LDA + Kubo-Greenwood on PBEsol geometries gives antisite disorder in CuAl (C2/m) (long-range order parameter 0.50, where 1 is ordered and 0 random, atoms at rest, averaged over directions) (remark: not checked against measurements; not fully relaxed) a residual (zero-temperature) resistivity of 37.8 μΩ cm.
PBEsol + Kubo-Greenwood gives structurally amorphous Ta54Al36C10 (melt-quench model, fixed atomic positions) (remark: the same calculation in r2SCAN missed its lab check on glasses; a learned potential made the glass) a residual electrical resistivity ρ_res of 184 μΩ cm.
r2SCAN + Kubo-Greenwood on PBEsol geometries predicts that structurally amorphous PdSi (melt-quench model, fixed atomic positions) (remark: this method missed its lab check on glasses; a learned potential made the glass) has a residual electrical resistivity ρ_res of 158 μΩ cm.
r2SCAN + Kubo-Greenwood on PBEsol geometries predicts that antisite disorder in AlIr (Pm-3m) (chemical long-range order 0.51 on a scale from 0 for random to 1 for ordered, stationary atoms, mean over directions) (remark: not checked against measurements; spin-orbit coupling, which is left out, would probably raise it; the lattice partly rebuilt itself on relaxing; a cell changed shape, which a film might not allow; not fully relaxed) has a residual (zero-temperature) resistivity of 221 μΩ cm.
LDA + Kubo-Greenwood on PBEsol geometries predicts that randomly placed Zr vacancies in Al3Zr (I4/mmm) (Al3Zr-type structure, defects on 23% of Zr positions, 5.8 per 100 lattice sites overall, static atoms, direction-averaged) (remark: not checked against measurements) has a residual (zero-temperature) resistivity of 145 μΩ cm and a ρ_res/c (c = defect concentration) of 25 μΩ cm per % of sites.
r2SCAN + Kubo-Greenwood on PBEsol geometries gives structurally amorphous Ir35Si65 (melt-quench model, fixed atomic positions) (remark: this method missed its lab check on glasses; the true value may be far higher, owing to localization; such Si-rich glasses come out far too low; a learned potential made the glass) a residual electrical resistivity ρ_res of 452 μΩ cm.
LDA + Kubo-Greenwood on PBEsol geometries gives randomly placed Ti vacancies in AlTi (P4/mmm) (concentration 6% on the titanium sublattice, 2.9 per 100 sites overall, frozen ions, orientationally averaged) (remark: not checked against measurements) a residual (zero-temperature) resistivity of 45.9 μΩ cm and a ρ_res/c (c = defect concentration) of 16 μΩ cm per % of sites.
PBEsol + Kubo-Greenwood predicts that structurally amorphous TiC (melt-quench model, fixed atomic positions) (remark: the same calculation in r2SCAN missed its lab check on glasses; some light atoms bonded to each other; not fully relaxed; a learned potential made the glass) has a residual electrical resistivity ρ_res of 231 μΩ cm.
r2SCAN + Kubo-Greenwood on PBEsol geometries predicts that randomly placed interstitial C atoms in AlNi (Pm-3m) (6.1 for every 100 sites of the host lattice, starting from the site picked by a DFT search, stationary atoms, mean over transport directions) (remark: not checked against measurements; the interstitials may not be on their most stable site; another site could change it twofold or more; many interstitials left their starting site; a cell changed shape, which a film might not allow; not fully relaxed) has a residual (zero-temperature) resistivity of 72.1 μΩ cm and a ρ_res/c (c = defect concentration) of 12 μΩ cm per % of sites.
PBEsol + Kubo-Greenwood predicts that randomly placed interstitial N atoms in Mo (Im-3m) (3.0 per 100 lattice sites, atoms at rest, averaged over directions) (remark: not checked against measurements) has a residual (zero-temperature) resistivity of 19.3 μΩ cm and a ρ_res/c (c = defect concentration) of 6.4 μΩ cm per % of sites.
PBEsol + Kubo-Greenwood gives randomly placed Al vacancies in Al3Ni2 (P-3m1) (concentration 5% on the aluminum sublattice, 3.0 per 100 sites overall, frozen ions, orientationally averaged) (remark: not checked against measurements; over 15% unsure, as the sampled cells differ) a residual (zero-temperature) resistivity of 38.0 μΩ cm and a ρ_res/c (c = defect concentration) of 13 μΩ cm per % of sites.
PBEsol + Kubo-Greenwood predicts that randomly placed Ta vacancies in NTa (Fm-3m) (concentration 12% on the tantalum sublattice, 5.8 per 100 sites overall, frozen ions, orientationally averaged) (remark: not checked against measurements; the perfect host distorts too; part may come from the host's own distortion) has a residual (zero-temperature) resistivity of 98.4 μΩ cm and a ρ_res/c (c = defect concentration) of 17 μΩ cm per % of sites.
r2SCAN + Kubo-Greenwood on PBEsol geometries gives randomly placed interstitial H atoms in Si2Ti (Fddd) (concentration of 2.9 per 100 host sites, no thermal vibrations, isotropic average) (remark: not checked against measurements; the extrapolation to zero broadening is over 20% unsure; may be somewhat high, as the method gives the perfect crystal a resistivity too) a residual (zero-temperature) resistivity of 4.1 μΩ cm and a ρ_res/c (c = defect concentration) of 1.4 μΩ cm per % of sites.
PBEsol + Kubo-Greenwood gives randomly placed B atoms on Si sites in NiSi2 (Fm-3m) (concentration 4% on the silicon sublattice, 2.9 per 100 sites overall, frozen ions, orientationally averaged) (remark: not checked against measurements; over 15% unsure, as the sampled cells differ; the extrapolation to zero broadening is over 20% unsure; may be somewhat high, as the method gives the perfect crystal a resistivity too) a residual (zero-temperature) resistivity of 4.8 μΩ cm and a ρ_res/c (c = defect concentration) of 1.7 μΩ cm per % of sites.
r2SCAN + Kubo-Greenwood on PBEsol geometries predicts that antisite disorder in Al3Lu (Pm-3m) (chemical long-range order 0.00 on a scale from 0 for random to 1 for ordered, stationary atoms, mean over directions) (remark: not checked against measurements; the lattice partly rebuilt itself on relaxing; a cell changed shape, which a film might not allow) has a residual (zero-temperature) resistivity of 107 μΩ cm.
LDA + Kubo-Greenwood on PBEsol geometries gives randomly placed P atoms on Ti sites in Ti (P63/mmc) (3.1 per 100 lattice sites, atoms at rest, averaged over directions) (remark: not checked against measurements) a residual (zero-temperature) resistivity of 74.2 μΩ cm and a ρ_res/c (c = defect concentration) of 24 μΩ cm per % of sites.
LDA + Kubo-Greenwood on PBEsol geometries predicts that structurally amorphous Co80Si20 (melt-quenched, begun with parallel moments, atoms at rest, two spin channels in parallel) (remark: the same calculation in PBEsol missed its lab check on glasses; spin mixing could raise it; a learned potential made the glass) has a residual electrical resistivity ρ_res of 97.3 μΩ cm.
LDA + Kubo-Greenwood on PBEsol geometries gives amorphous W48Si12N40 (melt-quenched, atoms at rest) (remark: the same calculation in r2SCAN missed its lab check on glasses; a learned potential made the glass) a residual electrical resistivity ρ_res of 243 μΩ cm.
r2SCAN + Kubo-Greenwood on PBEsol geometries predicts that randomly placed interstitial O atoms in Ru (P63/mmc) (3.1 per 100 lattice sites, atoms at rest, averaged over directions) (remark: not checked against measurements) has a residual (zero-temperature) resistivity of 18.6 μΩ cm and a ρ_res/c (c = defect concentration) of 6.0 μΩ cm per % of sites.
LDA + Kubo-Greenwood on PBEsol geometries gives structurally amorphous Ir80P20 (melt-quench model, fixed atomic positions) (remark: the same calculation in r2SCAN missed its lab check on glasses; a learned potential made the glass) a residual electrical resistivity ρ_res of 135 μΩ cm.
PBEsol + Kubo-Greenwood predicts that randomly placed C atoms on N sites in ZrN (Fm-3m) (5.8 per 100 lattice sites, or 12% of the N sites, atoms at rest, averaged over directions) (remark: not checked against measurements) has a residual (zero-temperature) resistivity of 3.3 μΩ cm and a ρ_res/c (c = defect concentration) of 0.57 μΩ cm per % of sites.
LDA + Kubo-Greenwood on PBEsol geometries predicts that randomly placed Ge atoms on Si sites in NiSi (Pnma) (concentration 24% on the silicon sublattice, 12.0 per 100 sites overall, frozen ions, orientationally averaged) (remark: not checked against measurements; the extrapolation to zero broadening is over 20% unsure; may be somewhat high, as the method gives the perfect crystal a resistivity too) has a residual (zero-temperature) resistivity of 5.2 μΩ cm and a ρ_res/c (c = defect concentration) of 0.43 μΩ cm per % of sites.
PBEsol + Kubo-Greenwood gives randomly placed Si atoms on Sc sites in ScSi (Cmcm) (6.2 per 100 lattice sites, or 12% of the Sc sites, atoms at rest, averaged over directions) (remark: not checked against measurements; many defects may have changed form on relaxing) a residual (zero-temperature) resistivity of 99.2 μΩ cm and a ρ_res/c (c = defect concentration) of 16 μΩ cm per % of sites.
PBEsol + Kubo-Greenwood predicts that structurally amorphous Zr2Si (melt-quench model, fixed atomic positions) (remark: the same calculation in r2SCAN missed its lab check on glasses; a learned potential made the glass) has a residual electrical resistivity ρ_res of 178 μΩ cm.
r2SCAN + Kubo-Greenwood on PBEsol geometries predicts that randomly placed interstitial H atoms in RuAl (Pm-3m) (11.8 per 100 lattice sites, atoms at rest, averaged over directions) (remark: not checked against measurements) has a residual (zero-temperature) resistivity of 8.6 μΩ cm and a ρ_res/c (c = defect concentration) of 0.73 μΩ cm per % of sites.
PBEsol + Kubo-Greenwood predicts that randomly placed Hf atoms on Si sites in Hf2Si (I4/mcm) (6.2 per 100 lattice sites, or 19% of the Si sites, atoms at rest, averaged over directions) (remark: not checked against measurements) has a residual (zero-temperature) resistivity of 182 μΩ cm and a ρ_res/c (c = defect concentration) of 29 μΩ cm per % of sites.
LDA + Kubo-Greenwood on PBEsol geometries predicts that randomly placed Cu atoms on Al sites in CuAl2 (I4/mcm) (11.9 per 100 lattice sites, or 18% of the Al sites, atoms at rest, averaged over directions) (remark: not checked against measurements; over 15% unsure, as the sampled cells differ; the lattice partly rebuilt itself on relaxing; a cell changed shape, which a film might not allow) has a residual (zero-temperature) resistivity of 21.8 μΩ cm and a ρ_res/c (c = defect concentration) of 1.8 μΩ cm per % of sites.
PBEsol + Kubo-Greenwood gives randomly placed Al atoms on Ta sites in CTa (Fm-3m) (concentration 24% on the tantalum sublattice, 12.0 per 100 sites overall, frozen ions, orientationally averaged) (remark: not checked against measurements) a residual (zero-temperature) resistivity of 48.6 μΩ cm and a ρ_res/c (c = defect concentration) of 4.0 μΩ cm per % of sites.
PBEsol + Kubo-Greenwood gives antisite disorder in Al5Mo (R-3c) (chemical long-range order -0.01 on a scale from 0 for random to 1 for ordered, stationary atoms, mean over directions) (remark: not checked against measurements; a cell changed shape, which a film might not allow) a residual (zero-temperature) resistivity of 121 μΩ cm.
LDA + Kubo-Greenwood on PBEsol geometries gives randomly placed Al vacancies in AlAu (P21/m) (concentration 12% on the aluminum sublattice, 6.0 per 100 sites overall, frozen ions, orientationally averaged) (remark: not checked against measurements; the perfect host distorts too; a cell changed shape, which a film might not allow) a residual (zero-temperature) resistivity of 42.2 μΩ cm and a ρ_res/c (c = defect concentration) of 7.0 μΩ cm per % of sites.
PBEsol + Kubo-Greenwood gives antisite disorder in Mo3Al (Pm-3n) (long-range order parameter 0.00, where 1 is ordered and 0 random, atoms at rest, averaged over directions) (remark: not checked against measurements) a residual (zero-temperature) resistivity of 105 μΩ cm.
LDA + Kubo-Greenwood on PBEsol geometries gives antisite disorder in Al2Sc (Fd-3m) (chemical long-range order 0.76 on a scale from 0 for random to 1 for ordered, stationary atoms, mean over directions) (remark: not checked against measurements) a residual (zero-temperature) resistivity of 126 μΩ cm.